Computed values

- interstitially incorporated Zn in amorphous SiO₂, ensemble mean over amorphous models, lowest-energy site in each: r2SCAN+rVV10 on r2SCAN geometries (remark: not checked against measurements; a learned potential made the glass) transition level above valence band (+2/+1) 2.43 eV, transition level above valence band (+1/0) 2.46 eV
- monoclinic HfO2 (P21/c), interstitial H next to interstitial N, charge +1, spin 1/2, about C1 symmetry, nucleus: Hf with 7 O at 2.05 to 2.33 Å and 1 N at 2.18 Å, 2.18 Å from the atom with the most spin: HSE06 hybrid DFT (remark: this charge is never the stable one; the isotropic part lacks core polarization) principal ¹⁷⁷Hf hyperfine value (smallest in size) -11.7 MHz, principal ¹⁷⁷Hf hyperfine value (middle in size) -12.7 MHz, principal ¹⁷⁷Hf hyperfine value (largest in size) -12.9 MHz
- [Ga(NH₃)₄(H₂O)₂]³⁺(aq), S = 0 state in an octahedral environment: ωB97M-V/SMD//B3LYP-D4 with no outer waters lowest Wiberg bond order from Ga to ammonia 0.46, highest Wiberg bond order from Ga to ammonia 0.47, Wiberg bond order from Ga to water 0.34
- a-Al₂O₃ (7.2 OH/nm²), surface Al atom (bonded to 5 O, and to N of the adsorbate; 1.9 Å below the adsorbate-free surface's top heavy atom) beside intact adsorbed BuNH2, areal coverage of 0.90 per square nanometer: r2SCAN ΔSCF on r2SCAN+rVV10 geometries (remark: one small patch, and a learned potential made the glass; the surface is metastable, as it has a lower form; its calibration, in a metal, may not carry over) core-level Al 2p3/2 binding energy (from the vacuum level of the adsorbate-free surface, calibrated to one measured line) 79.78 eV
- unpassivated clean GaN(10-10) surface, reaction In (adatom) + Ga (top layer) → In (top layer) + Ga (adatom) (incorporation of an adatom), 1.32 nm² simulation cell: HSE06-D3(BJ)//r2SCAN+rVV10 (remark: not checked against measurements; includes a rearrangement of the surface) incorporation energy (negative if favourable) 0.90 eV
- SiIN(C(CH₃)(NCH₃))(CH₃)(a) fragmentation to SiN(C(CH₃)(NCH₃))(CH₃)(a) + I(a) on (111)-oriented CoSi₂ with a terminating layer of Si: RPBE//rev-vdW-DF2 activation barrier from the adsorbed reactant 0.71 eV
- gas-phase ion-pair formation e⁻ + MeNO2 → NO2⁻ + CH3⁺ + e⁻, parent molecule: nitromethane: ωB97M-V//ωB97X-D3(BJ) (remark: not checked against measurements) thermochemical threshold energy at 0 K 10.04 eV
- interstitial H near the Al₂O₃/Al₀.₂₅Ga₀.₇₅N(0001) interface, 1.4 Å into the amorphous Al2O3 from interface 1, the Ga face, (0001), of Al0.25Ga0.75N against Al2O3, bonded to 1 H at charge +1, bonded to 1 Al + 1 Ga at charge -1: HSE06 hybrid DFT (remark: one site in one model; the defect moves or rebonds away from this site) net spin moment (charge state +1) 0.00 μB, length of the H atom's shortest bond, to H (charge state +1) 0.755 Å, intrinsic atomic orbital (IAO) charge of the H atom (charge state +1) 0.05 e